Simulation summary

β-Ga2O3 (space group C2/m) doped with 1.6×10²¹ cm⁻³ Ti (4.17% substitution on the Ga sublattice), periodically repeated neutral dopants, site with 6 O neighbors and point symmetry m, r2SCAN lattice constants of the pristine host, no SOC by HSE06 on r2SCAN geometries (remark: not checked against measurements) → calculated mean energy of the majority-spin Ti d level in the gap (above the valence band edge) 3.05 eV, calculated bottom of the majority-spin Ti d level in the gap (above the valence band edge) 3.03 eV, calculated top of the majority-spin Ti d level in the gap (above the valence band edge) 3.08 eV, filling of the majority-spin Ti d level in the gap 100 %, share on Ti of the majority-spin Ti d level in the gap 88 %